Task: estimate the GW (G0W0 from PBE) result for wurtzite MgO [P63mc] (+2.4% uniaxial strain along [0001]).
Answer: calculated direct band gap 5.731 eV
Experiment gives unstrained MgO (Fm-3m) a band gap of 7.8 eV (direct).

Q: What does PBEsol0 give for Cs2IBr [Fm-3m, No. 225]?
A: The calculated direct band gap is 5.863 eV.

Q: What does HSEsol give for rutile titanium(IV) oxide (+1% [100] uniaxial strain)?
A: The calculated direct band gap is 3.291 eV.
Measurements on unstrained TiO2 (rutile, P42/mnm) find a smallest direct gap of 3.2 eV.

Q: What does HSE06@PBE give for Ge5Si [Imm2, No. 44] (-2% [100] uniaxial strain)?
A: The calculated direct band gap is 1.117 eV.